Calculated properties

| crystal | symmetry | functional | result |
|---|---|---|---|
| YBrF2 | R-3m | r2SCAN meta-GGA | calculated band gap 5.46 eV |
| PbAu2F8 | I-4 | r2SCAN meta-GGA | mean surface energy of the equilibrium shape 0.278 J/m²; share of the equilibrium shape on its main form of face 39 %; flatness of the equilibrium shape 1.06; elongation of the equilibrium shape 1; sphericity of the equilibrium shape 0.93; formation energy of a 5 nm particle -1.590 eV per atom |